First-principles data

Q: What does r2SCAN+rVV10 give for Br3 Li1 (space group R-3m)?
A: The average electron effective mass is 0.36 m₀.

Task: estimate the r2SCAN+rVV10 result for Cl6 Sc1 U1 (space group C2/m).
Answer: average electron effective mass 2.70 m₀

Task: estimate the r2SCAN+rVV10 result for Cl2 K5 O2 Rb1 (space group Amm2).
Answer: average electron effective mass 0.44 m₀

Q: What does r2SCAN meta-GGA give for Sm(HCO2)3 (space group R3m)?
A: The average electron effective mass is 1.30 m₀.

Task: estimate the r2SCAN meta-GGA result for O17 P6 Sr2 (space group P21).
Answer: average electron effective mass 0.53 m₀

Task: estimate the r2SCAN+rVV10 result for C7H12N4O3S (space group P21).
Answer: average electron effective mass 2.00 m₀

Q: What does r2SCAN meta-GGA give for Ir1 Li3 O4 (space group C2/m)?
A: The average electron effective mass is 15.00 m₀.

Q: What does r2SCAN meta-GGA give for Al1 Pt1 Ta1 (space group F-43m)?
A: The average electron effective mass is 0.21 m₀.

Q: What does r2SCAN+rVV10 give for As1 K4 Na2 Sb1 (space group P-6m2)?
A: The average electron effective mass is 0.17 m₀.

Task: estimate the r2SCAN+rVV10 result for TlPuGe2Br8 (space group P-1).
Answer: average electron effective mass 25.00 m₀

Q: What does r2SCAN+rVV10 give for Cu1 Sr1 Te3 Y1 (space group Pnma)?
A: The average electron effective mass is 0.54 m₀.

Q: What does r2SCAN meta-GGA give for Al1 Hf1 Li1 Ni1 (space group F-43m)?
A: The average electron effective mass is 1.00 m₀.

Q: What does r2SCAN+rVV10 give for Br1 Cl1 Ge1 Pr2 (space group P3m1)?
A: The average electron effective mass is 0.30 m₀.

Task: estimate the r2SCAN meta-GGA result for Al4 La4 O15 Sr1 Ti1 (space group Cmmm).
Answer: average electron effective mass 2.80 m₀

Q: What does r2SCAN meta-GGA give for tetragonal KSbF6 (space group P42/mcm)?
A: The average electron effective mass is 0.93 m₀.

Q: What does r2SCAN+U+rVV10 give for Br3 V1 (space group C2/c)?
A: The average electron effective mass is 43.00 m₀.

Task: estimate the r2SCAN+rVV10 result for Al1 K1 Sb4 (space group Pnma).
Answer: average electron effective mass 0.15 m₀

Task: estimate the r2SCAN meta-GGA result for Au1 Cs1 H6 Si1 (space group P1).
Answer: average electron effective mass 0.81 m₀

Q: What does r2SCAN+rVV10 give for Br3 In1 K1 (space group P-3)?
A: The average electron effective mass is 0.91 m₀.

Q: What does r2SCAN meta-GGA give for YTh3O8 (space group C2/m)?
A: The average electron effective mass is 3.10 m₀.

Task: estimate the r2SCAN+rVV10 result for Ca3 Cl12 Cs4 In1 (space group Im-3m).
Answer: average electron effective mass 2.80 m₀

Task: estimate the r2SCAN+U+rVV10 result for Al1 Cl6 V1 (space group C2/c).
Answer: average electron effective mass 17.00 m₀

Q: What does r2SCAN+rVV10 give for C24H20BNa (space group I-42m)?
A: The average electron effective mass is 3.10 m₀.

Task: estimate the r2SCAN+U result for O7 W1 Y3 (space group C2221).
Answer: average electron effective mass 1.20 m₀

Q: What does r2SCAN meta-GGA give for O4 Rb2 Sb1 Tl1 (space group I-4)?
A: The average electron effective mass is 2.20 m₀.

Task: estimate the r2SCAN+rVV10 result for C15H17Cl2NO (space group Cc).
Answer: average electron effective mass 2.20 m₀

Q: What does r2SCAN+U+rVV10 give for Br8 Cs1 Na1 V2 (space group R-3)?
A: The average electron effective mass is 11.00 m₀.

Q: What does r2SCAN+rVV10 give for elpasolite Cs2NaDyCl6?
A: The average electron effective mass is 1.50 m₀.

Q: What does r2SCAN+rVV10 give for C8H18Cl3O5Pr (space group P-1)?
A: The average electron effective mass is 38.00 m₀.

Task: estimate the r2SCAN+rVV10 result for Cs1 S2 Ti1 (space group Ama2).
Answer: average electron effective mass 1.90 m₀

Task: estimate the r2SCAN+rVV10 result for Ba2 Cl7 Eu1 (space group P21/c).
Answer: average electron effective mass 12.00 m₀

Q: What does r2SCAN+rVV10 give for Ga1 P1 S3 Te1 (space group P1)?
A: The average electron effective mass is 0.75 m₀.